Calculated properties

r2SCAN+rVV10 gives a (010) slab of BaZn2O3 (Immm, No. 71) a surface energy σ of 1.0 J/m^2.

r2SCAN+rVV10 predicts that a (112) slab of Ba2YGaTe5 (Cmc21, No. 36) has a surface energy σ of 0.6 J/m^2.

PET-MAD, on structures that it relaxed and DFT didn't predicts that a (110) slab of iron monoaluminide (P4/mmm, No. 123) (remark: on (110), C next to Al and Fe, H to Fe) has a co-adsorption energy of neighbouring CH4 fragments from a machine-learning interatomic potential at its own optimised geometries of -0.13 eV.

r2SCAN gives Sc6Ni16Ge7 (Fm-3m) a transport spin polarization (negative if minority spins dominate) of 5 %, a smallest principal plasma frequency of 2.84 eV, an intraband plasma frequency maximised over crystal directions of 2.84 eV, an electron mean free path–resistivity product λρ_0 of 17.2 10⁻¹⁶ Ω m², a ρ0λ along the optimal transport axis of 17.2 10⁻¹⁶ Ω m² and a ρλ along the worst axis of 17.2 10⁻¹⁶ Ω m².

r2SCAN predicts that a (100) slab of Sc4O5 (I4/m, No. 87) has a surface energy σ of 1.4 J/m^2.

r2SCAN predicts that Bi7V24SbO72 (C2) has a calculated density of 4.12 g/cm³, a formation energy with respect to competing phases of 50 meV atom⁻¹ and a cohesive energy of 5.48 eV/atom.

r2SCAN predicts that LuZnGaO4 (C2/m) has a calculated density of 7.47 g/cm³, a formation energy with respect to competing phases of 27 meV atom⁻¹ and a cohesive energy of 5.45 eV/atom.

HSE06 predicts that calcium-ferrite-type CaGa2O4 has a theoretical band-gap energy of 5.0 eV.

r2SCAN gives a (110) slab of Mg2HfIr3 (Cmmm, No. 65) a work function φ of 4.0 eV.

derived from HSE06, and from the study of doping limits (r2SCAN+rVV10, against HSE06's band edges) gives In4Sb3P (Pmm2, No. 25) an energy difference between the n-type and p-type doping limits of 1.69 eV.

r2SCAN+rVV10 predicts that Ga2GeTe4 (I-4, No. 82) has a calculated density of 5.20 g/cm³, a formation energy with respect to competing phases of 109 meV atom⁻¹ and a cohesive energy of 3.06 eV/atom.

r2SCAN+rVV10 predicts that PtAgBi2 (P-3m1, No. 164) has a calculated density of 12.41 g/cm³, a formation energy with respect to competing phases of 67 meV atom⁻¹, a cohesive energy of 3.74 eV/atom and a density of states at the Fermi energy of 0.34 per eV per atom.

r2SCAN predicts that ZrRhSb (F-43m) has a formation energy from the elements of -1.1 eV/atom.

HSE06 predicts that Bi16TiO19(SO3)7 (P1, No. 1) has a magnetization M of 0.0 μB/atom.

HSE06 predicts that GeMoO4 (I41md) has a theoretical min. direct gap of 1.10 eV and a calculated density of 6.25 g/cm³.

r2SCAN, against HSE06's band edges gives a Mg atom occupying an Y lattice site (MgY) in Ba3Y2O6 (I4/mmm, No. 139) an acceptor energy level EA measured from the top of the valence band of 0.91 eV, an energy separation between the deepest defect level and the nearest band edge of 0.91 eV, a defect emission peak energy of 1.88 eV and a classical barrier for nonradiative carrier capture of 0.74 eV.

r2SCAN+rVV10 gives Y3SCl3 (R-3, No. 148) an average volume per atom of 25 Å³ per atom.

r2SCAN predicts that a (102) slab of Be4Te3Se (I-42m, No. 121) (remark: on (102), C next to Be, H to Be and Te) has a dissociative adsorption barrier of gas-phase CH4 (r2SCAN) of 1.513 eV, a dissociation barrier of adsorbed CH4 (r2SCAN) of 1.58 eV and a r2SCAN transition-state energy for CH4 dissociation of 1.51 eV.

PBEsol gives Sc2MgO (R-3m, No. 166) a shear modulus of 42 GPa and a Young's modulus of 108 GPa.

r2SCAN+rVV10 predicts that Hg8Cd3TiTe12 (P1, No. 1) has a bulk modulus of 43 GPa.

r2SCAN+rVV10 predicts that Pr3Re2O10 (C2/m, No. 12) has an average volume per atom of 13 Å³ per atom.

r2SCAN+rVV10 predicts that AuAsTe (C2/m, No. 12) has a calculated density of 7.86 g/cm³, a formation energy with respect to competing phases of 158 meV atom⁻¹, a cohesive energy of 3.02 eV/atom and a density of states at the Fermi energy of 0.10 per eV per atom.

r2SCAN gives a (100) slab of orthorhombic perovskite lanthanum manganite a surface energy σ of 1.1 J/m^2.

r2SCAN predicts that Fe5Co2 (R-3m, No. 166) has a lowest E_f (antisite pair) of 0.02 eV.

r2SCAN+rVV10 gives Sr3Ag4Sn4 (Immm, No. 71) a formation energy from the elements of -0.5 eV/atom.

r2SCAN+rVV10 predicts that Cd3(AsO4)2 (P21/c) (remark: no self-trapped carrier was found) has a self-trapping energy EST for electrons of 0.00 eV.

the study of a defect (r2SCAN+rVV10, against HSE06's band edges) predicts that a Na interstitial (Na_i) in AgGaTeSe (I212121, No. 24) has a formation energy of the defect with the Fermi level at mid-gap, under growth conditions that favour it of 1.30 eV and an interstitial E_f at EF = Eg/2 (elemental chemical potential) of -0.92 eV.

r2SCAN gives a Cu interstitial (Cu_i) in Ba4(CN2)N2 (Pnma, No. 62) a V(host + one Cu atom) − V(host) of 11.2 Å³ and a ΔM_tot of the cell on adding one Cu atom of 0.00 μB.

r2SCAN predicts that a (001) slab of Fe5Ni7 (P4/mmm, No. 123) has a surface energy σ of 2.5 J/m^2.

r2SCAN gives the (0001) surface of Fe5Ge (P-3m1) an E_ads(O) from r2SCAN of -0.714 eV.

r2SCAN predicts that a (100) slab of neodymium diselenide (P21/c, No. 14) has an Ead (intact H2, r2SCAN) of -0.12 eV.

r2SCAN+rVV10 gives Ca2Sb2S5 (P21/c, No. 14) a static relative permittivity εr screening a point charge of 14.9.